PET-OMAD-S+D3(BJ) (machine-learned potential) predicts that beta-Sn3N4 (P63/m) (-3% biaxial strain in the (0001) plane, other dimensions held) has an energy relative to the unstrained cell of 24.00 meV/atom and a mean in-plane stress, positive in tension of -8.435 GPa.

r²SCAN predicts that VNbCN (P3m1) (+3% biaxial strain in the (0001) plane) has a density of states within about 0.2 eV of the Fermi level of 0.601 states/eV per atom, a mean Fermi velocity of 3.408 10⁵ m/s, an energy relative to the unstrained cell of 35.66 meV/atom and a mean in-plane stress, positive in tension of 18.27 GPa.

PET-OMat-S (machine-learned potential) predicts that monoclinic CoAuAs₂S₂ (P2₁, no. 4) ((010) biaxial strain, ε = +1.5%) has an energy relative to the unstrained cell of 4.141 meV/atom and a mean in-plane stress, positive in tension of 2.531 GPa.

SCAN predicts that orthorhombic Ag₅InSnSb (Pmm2, no. 25) has a density of states within about 0.2 eV of the Fermi level of 0.274 states/eV per atom.

PBE0@PBE gives trigonal WMoS₃Se (P3m1, no. 156) ((0001) biaxial strain, ε = +2%) a computed smallest direct gap of 2.393 eV.

GGA-PBEsol predicts that zinc-blende SiGe (F-43m) (-2.25% biaxial strain in the (001) plane, other dimensions held) has a lowest optical phonon at the zone centre (negative if imaginary) of 427.6 cm⁻¹.

r²SCAN predicts that MoPAs (Cmc21) (+1.2% uniaxial strain along [100]) has a lattice constant a of 3.241 Å, a lattice constant b of 11.49 Å, a lattice constant c of 5.136 Å, a density of 7.008 g/cm³, a mean distance to the nearest neighbour of 2.355 Å and a shortest distance from P to its first shell of neighbours of 2.289 Å.

RPBE gives cubic InAl₃As₄ (P4̄3m, no. 215) a computed smallest direct gap of 1.208 eV.